Simulation summary

Task: estimate the r²SCAN+rVV10 result for Fm-3m Ag(111) on C2/c Y2MoO6(110) (remark: this method failed a lab check: work of separation).
Answer: W_sep 0.431 J/m2

Q: What does r²SCAN+rVV10 give for Pb(111) on Al-ended LiAlO2(101) (γ-LiAlO2 structure) (remark: this method failed a lab check: a work of adhesion's change between two substrates)?
A: The W_sep is 0.640 J/m2, the work of adhesion (capped at twice the metal surface energy) is 0.638 J/m2 and the equilibrium wetting angle θ_eq is 68.2 °.

Q: What does r²SCAN+rVV10 give for P6/mmm HfB2(10-11) on P4/nmm BaHI(001)?
A: The minimum atom–atom distance between film and substrate is 3.11 Å and the interface dipole (ID) is 0.353 eV.

Q: What does HSE06 with spin–orbit coupling give for the Zn₀.₃₁₂₅Cd₀.₆₈₇₅Se/Zn₀.₃₇₅Cd₀.₀₆₂₅Mg₀.₅₆₂₅S₀.₄₃₇₅Se₀.₅₆₂₅ heterojunction on InP(001)?
A: The electron barrier from the first layer into the second layer is 0.818 eV, the hole barrier from the first layer into the second layer is 0.608 eV, the calculated energy gap of the first layer is 1.56 eV and the calculated energy gap of the second layer is 2.98 eV.

Q: What does DFT (r2SCAN) give for SnTa (No. 198)?
A: The E_form is 0.05 eV atom⁻¹.

Task: estimate the r²SCAN+rVV10 with HSE06 band edges result for Pnma SrHfO3(010) on Fd-3m Ge(110), fit 4.
Answer: hole barrier from the film into the substrate -3.70 eV and electron barrier from the substrate into the film 1.37 eV
In the lab, the interface of SrHfO3 with Ge shows a valence band offset of 3.27 eV (Ge's edge is the higher).

Task: estimate the r²SCAN+rVV10 result for hexagonal Ru(0001) covered by Chevrel-phase Mo₃Te₄(11-20).
Answer: W_sep 2.31 J/m2, minimum atom–atom distance between film and substrate 2.60 Å and ΔΦ (film relative to the substrate) 0.0855 eV

Task: estimate the DFT (r2SCAN) result for La₂O₄Zn (No. 64).
Answer: ρ_calc 6.88 g/cc, energy above the convex hull of competing phases 57 meV per atom and energy of cohesion 6.00 eV atom⁻¹